{"formula": "Tl2TcI2Cl4", "sg": "C2/m", "xc": "r2SCAN+rVV10", "effective hole mass along a direction tilted 9° from the c axis [m₀]": 1.1, "mh* along b [m₀]": 3.1, "hole effective mass at 9° from the a* axis [m₀]": 5.0}
{"formula": "Lu5Os2O12", "sg": "C2/m", "xc": "DFT-r2SCAN", "m*h,a [m₀]": 7.1, "mh* along b [m₀]": 9.4}
{"formula": "C₁₀H₁₂N₄O₃", "sg": "P2₁", "xc": "r2SCAN+rVV10", "mh* along b [m₀]": 11, "mh* at 22° from [101̄] [m₀]": 18, "mh* at 6° from [101] [m₀]": 22}
{"formula": "C₆H₈BrN", "sg": "Pnma", "xc": "r2SCAN+rVV10", "m*h,a [m₀]": 24, "mh* along b [m₀]": 34}